DFT results

| crystal | system | functional | remark | result |
|---|---|---|---|---|
| Pca2_1 HfO2 (101) slab in vacuum (8 cation layers) | polar along c, each face carrying 2 × 2 F in place of 2 O per 36 Å² | PBEsol on r²SCAN+rVV10 geometries | not checked against measurements | energy of the crystal that it was cut from relative to the bulk monoclinic (P21/c) phase 60.0 meV per cation |
| Si(100)-(2×1), with one OH and one H on each dimer, and every OH on the same side of the row | band of the skeletal bend at N bonded to two C and Hf (mixed with the skeletal bend at Hf bonded to three N and O; 2 modes per cell) at the reacting site after the step O-H* + Hf(NEtMe)4 → O-Hf(NEtMe)3* + HNEtMe, 1.2 nm² cell | r²SCAN+rVV10 | not checked against measurements; this method's intensities are noisy on Si and Ge, and weak ones by twofold or more; the product may have lower forms | infrared intensity (per cell, field normal to the surface) 14 km/mol |